Calculated properties

According to rev-vdW-DF2 on r2SCAN+rVV10 geometries, one N2 molecule in amorphous As2Se3 (at one cell's lowest site, centred 2.93 Å from the nearest atom of the undisturbed glass, closest contact N to Se 3.33 Å) (remark: not checked against measurements; a learned potential made the glass) has a solution energy (from the free gas, negative if bound) of -0.13 eV.
At the r2SCAN ΔSCF on r2SCAN+rVV10 geometries level, a C atom (in a molecule with no bond to the surface; bonded to 3 H and N; one of 4 alike) of intact adsorbed Zr(NEtMe)4 on OH-terminated amorphous SiO₂ (4.1 OH nm⁻²) (coverage = 0.69/nm2) (remark: not checked against measurements; one small patch, and a learned potential made the glass; the surface is metastable, as it has a lower form; at best metastable, as a reacted form is lower) shows a core-level C 1s binding-energy shift (relative to C bonded to 3 H and N in gaseous Zr(NEtMe)4, a mean over 4 such atoms) of 0.26 eV, an initial-state part of the C 1s shift (relative to C bonded to 3 H and N in gaseous Zr(NEtMe)4, a mean over 4 such atoms) of 0.79 eV and a final-state (screening) part of the C 1s shift (relative to C bonded to 3 H and N in gaseous Zr(NEtMe)4, a mean over 4 such atoms) of -0.53 eV.
At the ωB97M-V/C-PCM//B3LYP-D4 level, Si–N bond cleavage in water of the SiON model cluster Si(OSiH₃)₂(NH₂)–NHSiH₃ by HF₂⁻ accompanied by NH₄⁺ (associative route in 1 M pre-associated etchant with 3 extra explicit solvent waters) (remark: this method missed its lab check; the change with temperature is unreliable; probably overstates the barrier, as another protonated group would leave first; ωB97M-V's Si-N barriers are far below those from measured etch rates) shows a log10 of the Eyring rate per bond in s⁻¹ (80 °C, 1 mol/L of preassociated etchant) of 4.1.
At the transition-state theory on rev-vdW-DF2//r2SCAN+rVV10 level, the etch step *Ga + *OH + HCl(g) → *Ga-Cl + H2O(g) (HCl turning OH into H2O; once the site has reacted with 1 HCl) on bare β-Ga₂O₃(010) slab (1.37 nm² slab model) (remark: not checked against measurements; a barrierless path may exist; the products lie above the transition state; the surface is metastable, as it has a lower form) shows a log10 of the rate of crossing the barrier in s⁻¹ (from the gas at 1 Torr, per free site, 25 °C) of 4.2, a log10 of the rate of crossing the barrier in s⁻¹ (from the gas at 1 Torr, per free site, 250 °C) of 3.5, a log10 of the rate of crossing the barrier in s⁻¹ (from the gas at 1 Torr, per free site, 600 °C) of 3.2, a log10 of the rate constant of crossing the barrier in s⁻¹ (from the adsorbed state, 25 °C) of 9.4, a log10 of the rate constant of crossing the barrier in s⁻¹ (from the adsorbed state, 250 °C) of 10.2 and a log10 of the rate constant of crossing the barrier in s⁻¹ (from the adsorbed state, 600 °C) of 10.6.
According to RPBE//r2SCAN+rVV10, the removal of one surface atom as GeI4(g) on I adsorbed on clean Ge(100)-p(2×2) with tilted dimers, 7.8 atoms/nm² (A = 1.28 nm² per surface cell) (remark: not checked against measurements; a rebuilt layer, which a real surface needn't reach; an upper bound) has a removal energy (at the easiest site found, with any ligands taken from the surface) of -0.03 eV.
At the HSE06 on r2SCAN geometries level, a Ga atom (bonded to 4 O; 3.92 Å from the defect) at an O vacancy (charge +2; the missing O was bonded to 4 In; nearest metals In at 2.3 Å, In at 2.5 Å, In at 2.6 Å, Zn at 3.2 Å and In at 3.4 Å) in amorphous In-Ga-Zn-O (In:Ga:Zn = 4:2:3) (remark: such values missed their lab check; a learned potential made the glass) shows a quadrupole coupling C_Q of ⁷¹Ga of -14.4 MHz.
According to r2SCAN on r2SCAN+rVV10 geometries, a surface O atom (bonded to H and 2 La; 0.1 Å above the adsorbate-free surface's top heavy atom) beside reacted HCOOH (split into CHO2 (on La) and H (on O)) on hydroxylated h-La₂O₃(0001) with 10.0 OH nm⁻² (coverage = 0.83/nm2) (remark: one of several forms of this termination; the surface is metastable, as it has a lower form; other products may be lower; a little less sure, as it converged slowly) has a Bader charge of O (with the core hole, counting its charge) of -0.80 e.
At the r²SCAN level, an O atom (bonded to 4 Zn; 3.88 Å from the defect) at an O vacancy (charge +2; the missing O was bonded to 4 Zn; nearest metals Zn at 2.3 Å, Zn at 2.4 Å, Zn at 2.6 Å, Zn at 3.3 Å and Zn at 3.4 Å) in gallium zinc oxide (amorphous, 1 Ga per 5 Zn) (remark: such values missed their lab check; a learned potential made the glass) shows a quadrupole coupling C_Q of ¹⁷O of -3.00 MHz and a field-gradient asymmetry η of 0.33.
At the PBEsol ΔSCF on r2SCAN geometries level, the Mg-Mg pair (Mg_B–Mg_B) in hexagonal boron nitride (at the measured lattice, charge 0, atom: Mg with 5 N at 1.95 to 2.43 Å and 2 B at 2.34 to 2.43 Å, part of the defect) (remark: such values missed their lab check, which had only other elements; the frozen core may make Mg's shifts 10 to 20% too large) shows a core-level Mg 2p binding-energy shift (relative to Mg on B's site at charge -1) of 2.65 eV.
At the transition-state theory on r2SCAN+rVV10 level, the reaction SiH(NMe2)3 → SiH(NMe2)2* + NMe2* (dissociative adsorption) on clean ZnO(101̄0) (wurtzite) (lateral cell area of 1.34 nm²) (remark: this method missed its lab check on barriers; a lower path may exist; crowded by its periodic images; the saddle may be that of another motion) shows a log10 of the rate constant of crossing the barrier in s⁻¹ (from the adsorbed state, 100 °C) of 8.3, a log10 of the rate constant of crossing the barrier in s⁻¹ (from the adsorbed state, 200 °C) of 9.3, a log10 of the rate constant of crossing the barrier in s⁻¹ (from the adsorbed state, 300 °C) of 9.9 and a log10 of the rate constant of crossing the barrier in s⁻¹ (from the adsorbed state, 400 °C) of 10.4.
At the HSE06 level, H_i in the interfacial region of HfO₂ on Ge(001) (0.2 Å into the Ge from interface 1, the upper (001) face of Ge against HfO2, bonded to 1 O at charge +1, bonded to 1 O at charge -1) (remark: one site in one model; one charge is only metastable; its rebonding leaves an atom further out short of a bond; the H stays a proton, with its electrons on the stack's own atoms; this method missed its lab check) shows a transition level above valence band of Ge (0/-1) of -0.92 eV, a transition level below conduction band of Ge (0/-1) of 1.59 eV, a transition level above valence band of amorphous HfO2 (0/-1) of 0.97 eV and a transition level below conduction band of amorphous HfO2 (0/-1) of 4.59 eV.
According to PBE0-D3(BJ)//ωB97X-D3(BJ), the gas-phase dissociation Ti(NMe2)3(SMe) → Ti(NMe2)3 + SMe (remark: not checked against measurements) has a bond dissociation energy at 0 K of 3.32 eV.
At the rev-vdW-DF2 on r2SCAN+rVV10 geometries level, one H2 molecule on free-standing monolayer 1H-MoS2 with a vacancy of one Mo and three of its S neighbours (cut from the upper face) (remark: r2SCAN+rVV10 missed its lab check on the few such cases measured; the defect has reconstructed, with an atom moved to another site) shows an adsorption energy (in its physisorption well on the upper side, negative if bound) of -0.067 eV.
According to HSE06, interstitial O near the interface of amorphous Al2O3 on amorphous InGa3Zn2O8 (0.2 Å into the amorphous InGa3Zn2O8 from interface 1, bonded to 1 O at charge +2, bonded to 2 Ga + 2 Zn at charge -2) (remark: one site in one model; shallow levels aren't counted; includes a wider rearrangement of the stack; the defect moves or rebonds away from this site; its depth differs with its charge) has a stable charge with the Fermi level at the VBM of amorphous InGa3Zn2O8 of 2 e and a stable charge with the Fermi level at the CBM of amorphous InGa3Zn2O8 of -2 e.
According to HSE06 at r2SCAN's lattice, the Ga-B pair (Ga_Al–B_Al) in 2H-aluminium nitride (charge +1, C1 symmetry, local vibrational mode: the 2nd highest of 2) has a harmonic wavenumber of 984 cm-1.
According to HSE06 on r2SCAN geometries, an O atom (bonded to 1 In and 3 Zn; 3.93 Å from the defect) at an O vacancy holding two H (charge 0; as two H on metals; the missing O was bonded to 2 Ga and 1 Zn; nearest metals Ga at 1.8 Å, Ga at 1.9 Å, Zn at 2.5 Å, Ga at 2.6 Å and Zn at 3.2 Å) in amorphous In-Ga-Zn-O (In:Ga:Zn = 1:3:6) (remark: such values missed their lab check; a learned potential made the glass) has a quadrupole coupling C_Q of ¹⁷O of -2.64 MHz.
At the r2SCAN+rVV10 level, the reaction P-O + HCl → P-Cl + H-O of one molecule with one P-O bond in BPSG oxide with atomic ratios B/Si = 3/14 and P/Si = 2/14 (simulation cell Si₂₈B₆P₄O₇₅) (one 1.58 Å bond screened for low product energy, nearest neighbours 4 O for the attacked P and 1 P plus 1 Si for the leaving O, whose bond angle is 122°) (remark: this method missed its lab check on reaction energies; the glass is a bond-switching model; other bonds change too; the molecule splits at another bond first) shows a free energy of reaction (each gas at 1 bar, 25 °C) of 0.43 eV, a free energy of reaction (each gas at 1 bar, 400 °C) of 1.01 eV and a free energy of reaction (each gas at 1 bar, 900 °C) of 1.74 eV.
According to r2SCAN+rVV10, the reaction As4(g) → As4* (adsorption of a growth species) on (2×2) reconstruction of clean GaAs(111)B (lateral cell area of 1.66 nm²) (remark: not checked against measurements) has an adsorption energy (negative if bound) of -0.54 eV.
According to PBE0-D3(BJ)//ωB97X-D3(BJ), the ionizing electron–Co(CF₃)(CO)₃ collision producing Co(CF₃)(CO)₂ + CO⁺ + 2e in the gas phase (remark: not checked against measurements; a ground state's spin is unsure) has a thermochemical threshold energy at 0 K of 15.03 eV.
According to PBEsol, Ruᵢ diffusion in zircon (ZrSiO₄) (path: the lowest for long-range travel, charge +1) (remark: a change of spin could lower the barrier; a rival form or path lies close; the supercell may bias an open shell's anisotropy; not checked against measurements) has a slope of the migration barrier with tensile biaxial strain in the (001) plane of -74 meV/% and a slope of the migration barrier with tensile strain under uniaxial stress along [100] of -35 meV/%.
At the r²SCAN level, the vacancy-O pair (v_Al–Oᵢ) in Al₂Sc [Fd3̄m] shows a relaxation volume (192-site supercell) of 2.5 Å³, a distance from the defect atom to the nearest Al atom of 1.82 Å and a distance from the O defect atom to the center of the vacant site of 1.76 Å.
According to HSE06 on r2SCAN geometries, an O atom (neighbours Zn at 1.97 Å (which has 3 O), Ga at 1.97 Å (5 O), Zn at 2.03 Å (4 O), In at 2.19 Å (6 O); 2.66 Å from the defect) at an O vacancy with one H 3.4 Å away (charge -1; as H on metal; the missing O was bonded to 1 Ga and 2 Zn; the metals nearest to the vacant site are Zn at 1.6 Å, Zn at 1.7 Å, Zn at 2.1 Å, Zn at 2.2 Å and Zn at 3.3 Å) in amorphous In-Ga-Zn oxide (In:Ga:Zn = 1:1:4) (remark: such values missed their lab check; a learned potential made the glass; it may ionize in a larger cell; metals trap two of the electrons, and in HSE06 such forms are almost never as stable as charge +1; includes a lasting rearrangement of the glass) has a quadrupole coupling C_Q of ¹⁷O of -2.55 MHz and a field-gradient asymmetry η of 0.26.
At the r2SCAN+rVV10 level, the reaction 1/2 H2(g) → H(surface) on bare Au(100) following hydrogen adsorption, 8.9 × 10¹⁴ cm⁻² H added (A = 1.34 nm² per surface cell) (remark: this method missed its lab check) shows a mean reaction energy (from zero up to this coverage) of 0.03 eV and a mean reaction energy (from 5.9 per nm² up to this coverage) of 0.11 eV.
According to DD-PBE0, fluorine substituting for oxygen in amorphous indium gallium zinc oxide (In:Ga:Zn = 4:1:1) (fourfold-coordinated O site, originally 2.00 Å from Ga, 2.07 Å from Zn, 2.27 and 2.30 Å from two In, Fermi level at the bottom of the conduction band, ½F₂ and ½O₂ as references) (remark: a learned potential made the glass; not checked against measurements; one site in one model; includes a lasting rearrangement of the glass) has a formation energy (charge +1) of -1.24 eV.
At the HSE06 level, In on Ga's site next to a vacancy of N in wurtzite GaN [P63mc] (charge 0, spin 1/2, about Cs symmetry, nucleus: Ga with 3 N at 1.93 to 1.97 Å, 3.32 Å from the atom with the most spin, mean of 2 alike) (remark: the isotropic part lacks core polarization) shows an isotropic ⁶⁹Ga hyperfine coupling a of 569 MHz and an axial ⁶⁹Ga hyperfine coupling b (A∥ = a + 2b) of 26.3 MHz.
According to r²SCAN, oxygen interstitial defect in a-Ga-Zn-O, Ga/Zn = 1/2 (where the defect of charge 0 is a peroxide species, first O coordinated to Ga at 1.86 Å and Zn at 2.09 Å, second to Zn at 1.91 and 2.12 Å, E_F at the bottom of the conduction band, with respect to 1/2 O₂) (remark: a learned potential made the glass; not checked against measurements, and a related check on crystals missed; a single hole may be bound too weakly; one site in one model; includes a lasting rearrangement of the glass; a lower form of another sort isn't counted) has a formation energy (charge -1) of 0.02 eV.
According to optB86b-vdW on r2SCAN geometries, Au incorporated on the Mo sublattice (Au_Mo) in molybdenum hemicarbide [Pbcn] (remark: not checked against measurements) has a solution energy (against bulk Au and bulk Mo) of 2.89 eV.
According to r2SCAN+rVV10, the reaction Zn-O + NH3 → Zn-NH2 + H-O of one molecule with one Zn-O bond in vitreous InGaZnO₄ (typical Zn–O bond of 1.97 Å, with 5 O around the attacked Zn and 1 Ga, 1 Zn and 1 In on the leaving O, at angles of 99° and 126° to the bond) (remark: barely checked against measurements; a learned potential made the glass; other bonds change too; probably about 0.2 eV too low, to judge by coupled cluster on molecules; the search is unsure in glasses with a metal; the attacked bond doesn't fully break) has a transition-state energy (relative to the free gas and the empty glass) of 2.01 eV.
According to harmonic transition-state theory on optB88-vdW//rev-vdW-DF2, the elementary step Ir(CH₂CHCH₂)₃* + O* ⟶ Ir(CH₂CHCH₂)₂(CH₂CCH₂)* + OH* on O-precovered Ir(111) at 5.0 O per nm² (lateral cell area: 1.61 nm²) (remark: the same calculation in rev-vdW-DF2 missed its lab check on clean surfaces' barriers; may be too fast, as any rise to the separated fragments isn't counted) has a log10 of the forward rate constant in s⁻¹ (200 °C, per site at unit coverages) of 4.4, a log10 of the forward rate constant in s⁻¹ (300 °C, per site at unit coverages) of 5.9 and a log10 of the forward rate constant in s⁻¹ (400 °C, per site at unit coverages) of 7.0.
At the r²SCAN level, an O atom (bonded to 3 In and 1 Zn; to 4 In without the defect; 3.25 Å from the defect) at an O vacancy (charge 0; the missing O was bonded to 3 In; nearest metals In at 1.9 Å, In at 2.0 Å, In at 2.5 Å, Zn at 3.0 Å and Zn at 3.1 Å) in indium zinc oxide (amorphous, 2 In per 1 Zn) (remark: such values missed their lab check; a learned potential made the glass) shows a quadrupole coupling C_Q of ¹⁷O of 2.65 MHz and a field-gradient asymmetry η of 0.51.
At the RPBE//rev-vdW-DF2 level, CH₃CH₂I* dissociation to C₂H₅* + I* on CH₂CHCHCH₂/Mo(110) with 1.8 CH₂CHCHCH₂ species/nm² (lateral cell area: 1.12 nm²) (remark: the layer has a lower arrangement that the search missed; any barrier to entering the layer is left out; the saddle is mainly another motion than the bond's breaking; further bonds break past the saddle) shows an energy of the transition state relative to the gas-phase reactant of -0.08 eV.
At the ωB97X-D3(BJ) level, the first-order saddle point on the gas-phase protolysis pathway from SiF₃CH₃ + HF to SiF₄ + CH₄ (reaction path with spin multiplicity 1) shows a Si-C distance (breaking bond) of 2.05 Å, a Si-C Mayer bond order (breaking bond) of 0.75, a H-F distance (breaking bond) of 1.21 Å, a H-F Mayer bond order (breaking bond) of 0.36, a Si-F distance (forming bond) of 1.85 Å and a Si-F Mayer bond order (forming bond) of 0.65.